compound & space group & system & theory & remark & result \\
\hline
CdAg$_{2}$SiTeSe$_{3}$ & Cm & - & r2SCAN+rVV10 & - & rms displacement of Si along the a axis at 298 K 0.113 Å; rms displacement u$_{rms}$ of Si along [010] at T = 298 K 0.112 Å; Si c-axis RMS displacement at 298 K 0.117 Å; rms displacement of Te along the a axis at 298 K 0.128 Å; rms displacement u$_{rms}$ of Te along [010] at T = 298 K 0.210 Å; Te c-axis RMS displacement at 298 K 0.151 Å \\
InZnZr & C2/m & - & r2SCAN meta-GGA & - & energy above the hull (EAH) 41 meV per atom \\
HgCu$_{2}$I$_{3}$Cl & Cm & - & r2SCAN+rVV10 & - & V$_{zz}$(Hg) 20.6 ×10²¹ V/m²; EFG asymmetry parameter η at the Hg site 0.50 \\
GaPtPd$_{2}$ & Fmmm & - & r2SCAN meta-GGA & - & V$_{zz}$(Pt) -5.66 ×10²¹ V/m²; EFG asymmetry parameter η at the Pt site 0.61 \\
AlFe$_{2}$La & Pmma & - & r2SCAN+SOC & - & orbital magnetic moment of aluminum with spins along c -0.003 Bohr magnetons; m$_{orb}$(La) for M ∥ a -0.008 Bohr magnetons; m$_{orb}$(Al) for M ∥ a -0.005 Bohr magnetons \\
Chevrel-phase Mo$_{3}$Te$_{4}$(01$\bar{1}$2) deposited on monoclinic BiSe$_{2}$(100) & - & - & r2SCAN+rVV10 with HSE06 band edges & this method failed a lab check: a barrier's change between two metals on one substrate & n-SBH 0.04 eV; p-SBH 0.66 eV \\
1T-manganese diselenide & - & - & r2SCAN+rVV10 & - & d ln M/d ln V 0.07 \\
CuNb13O33 & C2/m & F on O's site, site 4i at 0.2 0 0.53, in the growth that favours it most & r2SCAN with HSE06 band edges & further charges may be stable; By its imaginary polar vibration the perfect crystal would distort at 0 K, and these numbers are for the undistorted form & defect formation energy at mid-gap -0.14 eV \\